When RhNiCu [P3m1] is calculated with LDA (remark: doubtful: it includes the strain energy of another functional's geometry), the formation energy is 0.1 eV/atom.

When Sb4S2TeSeI4 [No. 6] (1/1 SL) is calculated with PBE+D3(BJ), the formation energy is -0.5 eV/atom.

We ran revPBE on Ni2PtCoFe2Pd2 [No. 47] (1/1 SL) and found that its density of states within about 0.4 eV of the Fermi level is 0.847 states/eV per atom, its spin polarisation near the Fermi level is -56.42 % and its largest spin moment on one atom is 3.164 μB.

When a two-dimensional structure of CdSiSeTe2 (180°-twisted bilayer, Te-on-Te stacking) is calculated with rev-vdW-DF2, the lattice constant a is 3.817 Å, the mean distance to the nearest neighbour is 2.779 Å, the height between the outermost atoms is 17.82 Å and the spacing of the two layers' centres is 10.92 Å.